- Ca₂MgH₄P₂O₁₀ [P1̄, #2], (001) biaxial strain, ε = +2%: PBE0@PBE calculated lowest direct bandgap 8.264 eV
- HLuO₂ [Pmn2₁, #31]: HSE06@PBE calculated lowest direct bandgap 6.614 eV
- ordered ZnSe₀.₅Te₀.₅ [R3m, #160]: B3LYP calculated lowest direct bandgap 1.690 eV [observed: ZnSe0.5Te0.5 (alloy, F-43m): band gap = 2.3 eV]
- AsTaO₄ [Cmcm, #63]: HSE06 calculated lowest direct bandgap 2.908 eV